Calculations on the 197Au Mössbauer spectrum of AuPdNi₂Sc₄ [R-3m, rhombohedral] with r²SCAN yield a quadrupole splitting (Au) of -0.05 mm/s, a field gradient Vzz (Au) of -0.48 ×10²¹ V/m² and a field gradient's asymmetry (Au) of 0.00.
With r²SCAN, we obtain for the 197Au Mössbauer spectrum of AgAuSn2 [P21/m] a quadrupole splitting (Au) of 0.61 mm/s, a field gradient Vzz (Au) of 5.52 ×10²¹ V/m² and a field gradient's asymmetry (Au) of 0.53.